Calculated properties

## wurtzite AlN (P63mc, No. 186), point defect As(Al), charge -2, atom: N with 3 Al at 1.84 to 1.88 Å and 1 As at 2.02 Å, 2.0 Å from the defect
DFT (r2SCAN) results
ground-state partial charge on nitrogen from Bader analysis: -2.12 e
N Bader charge variation ΔQ with respect to the perfect lattice: 0.28 e

## clean TiN(100), surface N atom (bonded to 5 Ti, and to Ta of the adsorbate; 0.1 Å above the adsorbate-free surface's top heavy atom) beside intact adsorbed TaCl5, adsorption density 0.86 nm⁻²
r2SCAN on r2SCAN+rVV10 geometries results
Bader effective charge of nitrogen in the ground state: -1.88 e
Bader charge on N in the core-hole state, including the charge of the hole: -1.57 e

## (0001)-oriented β-Si3N4 with surface concentrations of 6.0 × 10¹⁴ NH2/cm² and 6.0 × 10¹⁴ NH/cm², N atom (in C3H9AlNO; bonded to 2 H and Al) of the adsorbed product of the step N-AlMe(OiPr)* + NH3 → N-Al(NH2)(OiPr)* + CH4 (earlier: AlMe2(OiPr) monomer binds at N-H and loses Me as CH4), adsorption density 0.67 nm⁻²
r2SCAN on r2SCAN+rVV10 geometries results
remark: the product may have lower forms
Bader effective charge of nitrogen in the ground state: -1.58 e
Bader charge on N in the core-hole state, including the charge of the hole: -1.36 e
adsorbate Bader electron gain in the core-hole state (overstates charge transfer): 0.15

## MIM capacitor with TiN(001) electrodes, amorphous HfO2 and amorphous SiO2 dielectrics and 1.7 added O per nm², N atom (bonded to 1 Al at 2.02 Å, 4 Ti at 2.14 to 2.23 Å and 1 Hf at 2.33 Å; bonded to the added Al; in the electrode's outer plane against the amorphous HfO2) at Al on Ti's site (in the electrode's outer plane against the amorphous HfO2) in a stack
DFT (r2SCAN) results
remark: one small model of the interface
Bader atomic charge Q_B(N) in the electronic ground state: -1.95 e

## wurtzite GaN (P63mc, No. 186), Al(Ga)-H(i) pair, q = -1
DFT (r2SCAN) results
mean QTAIM charge q(N) of 3 atoms 1.9 Å from the centre of the defect: -1.78 e
mean QTAIM charge q(Ga) of 2 atoms 2.3 Å from the centre of the defect: 1.63 e
mean QTAIM charge q(Ga) of 2 atoms 2.7 Å from the centre of the defect: 1.61 e
partial charge q from Bader analysis of one N atom 2.9 Å away from the defect center, the lower in signed value of 2 types there: -1.76 e
2-atom average QTAIM charge for the higher-valued of 2 kinds of N site 2.9 Å from the defect centre: -1.60 e
N Bader charge (one atom, 3.0 Å from the defect center): -1.61 e

## a-InGaZnO4 with OH coverage of 6.9 nm⁻², N atom (in C6H17N2OZr; bonded to 2 C and Zr, and to Ga of the surface) of the adsorbed product of the step O-Zr(NEtMe)3* + H2O → O-Zr(NEtMe)2(OH)* + HNEtMe (earlier: Zr(NEtMe)4 binds at O-H and loses NEtMe as HNEtMe), adsorption density 0.86 nm⁻²
r2SCAN on r2SCAN+rVV10 geometries results
remark: one small patch, and a learned potential made the glass; the surface is metastable, as it has a lower form; the product may have lower forms
Bader effective charge of nitrogen in the ground state: -1.25 e
Bader charge on N in the core-hole state, including the charge of the hole: -1.19 e
adsorbate Bader electron gain in the core-hole state (overstates charge transfer): 0.30

## amorphous SiO2 with 4.1 OH per nm², N atom (in C8H18N2W; bonded to C and W; one of 2 alike) of the adsorbed product of the step O-H* + O-W(NtBu)2(NMe2)* → (O)2W(NtBu)2* + HNMe2 (earlier: W(NtBu)2(NMe2)2 binds at O-H and loses NMe2 as HNMe2), coverage 0.69 per nm²
r2SCAN on r2SCAN+rVV10 geometries results
remark: one small patch, and a learned potential made the glass; the surface is metastable, as it has a lower form; the product may have lower forms
Bader effective charge of nitrogen in the ground state: -1.15 e
Bader charge on N in the core-hole state, including the charge of the hole: -1.05 e
adsorbate Bader electron gain in the core-hole state (overstates charge transfer): 0.23
difference between the highest and lowest initial-state N 1s shifts of like atoms: 0.11 eV

## O-precovered Ru(0001) (0.25 ML, hcp sites, 2×2), N atom (bonded to 2 C and Ti, and to Ru of the surface; one of 2 alike) of intact adsorbed Ti(NMe2)4, adsorption density 0.99 nm⁻²
r2SCAN on r2SCAN+rVV10 geometries results
Bader effective charge of nitrogen in the ground state: -1.16 e
Bader charge on N in the core-hole state, including the charge of the hole: -1.17 e
adsorbate Bader electron gain in the core-hole state (overstates charge transfer): 0.64
difference between the highest and lowest initial-state N 1s shifts of like atoms: 0.05 eV